Calculated properties

| formula | symmetry | system | theory | remark | theoretical band gap [eV] |
|---|---|---|---|---|---|
| URuB<sub>4</sub> | Cmmm, No. 65 | +2% uniaxial strain parallel to [001] | DFT-HSE06 | - | 0.00 |
| LiNbFeSn | F-43m, No. 216 | +0.5% equibiaxial strain in (001) | DFT-HSE06 | - | 1.21 |
| CrOsCo<sub>4</sub>Al<sub>2</sub> | R-3m, No. 166 | - | HSE12 | - | 0.00 |
| Na4UO5 | I4/m | +2.25% uniaxial strain along [001] | r²SCAN0 | - | 5.06 |
| Sc<sub>2</sub>Hf<sub>2</sub>Pd<sub>9</sub>Pt<sub>3</sub> | Cm, No. 8 | - | DFT-r2SCAN | - | 0.00 |
| CoAu<sub>2</sub>In<sub>2</sub> | P3m1, No. 156 | - | HSEsol | - | 0.00 |
| Hg<sub>2</sub>MgSeTe<sub>2</sub> | P3m1, No. 156 | - | TM | doubtful: the gap is so narrow that the bands may be crossed or inverted | 0.14 |
| CsKTl<sub>2</sub>Se<sub>4</sub> | I422, No. 97 | ordered I422 structure with 100% unlike-atom pairs | PBEsol+D3 | - | 1.17 |